Computed values

Compound & Functional & Shortest distance to an Co atom at the transition state of the lowest-barrier hop [angstrom] & Transition-state height above the clean surface's topmost atom, for the lowest-barrier hop [angstrom] & Atoms-in-molecules (AIM) charge at the saddle point of the minimum-barrier hop [e] & Magnitude of the Hirshfeld atomic spin population N↑ − N↓ of the adatom at the easiest hop's saddle point [μ_B] \\
\hline
a single Co adatom on Co(0001) under 3% of biaxial compression & RPBE & 2.23 & 1.79 & 0.10 & 2.18 \\